Task: estimate the HSEsol result for hexagonal AgBaSb (P-6m2).
Answer: calculated energy band gap 0.51 eV

Experimentally, unstrained AlNb2 (phase not stated) has a band gap of 0 eV (metallic, no gap).
Task: estimate the PBEsol result for tetragonal AlNb2 (I4/mmm) (using the Nb2In cell parameters).
Answer: calculated energy band gap 0.00 eV

Task: estimate the LDA result for tetragonal Mg2BaP2 (I4/mmm).
Answer: calculated energy band gap 0.60 eV

Task: estimate the PBEsol result for orthorhombic Ag2LiCl3 (Cmcm) (remark: doubtful: it relaxed to a cell whose proportions differ from the given one's by over 8%).
Answer: calculated energy band gap 1.11 eV